{"compound": "a-InGaZnO4 (cooling rate 3 K/ps)", "system": "Zn atom (bonded to 4 O and 1 H; to 4 O without the defect; 1.69 Å from the defect) at interstitial H (charge -1; as H on metal; nearest metals Zn at 1.6 Å, Zn at 1.7 Å, Ga at 2.7 Å, In at 2.9 Å and In at 3.3 Å)", "method": "DFT (r2SCAN)", "remark": "not checked against measurements; a learned potential made the glass; usually not the lowest form at this charge; without the cell's charged background, about 0.2 eV higher per unit of positive charge; with the core hole its sign may differ", "Zn 1s binding energy shift without final-state effects, relative to the Zn average in the defect-free film [eV]": -0.05, "defect-induced initial-state shift in the Zn 1s binding energy of the same atom [eV]": -0.12}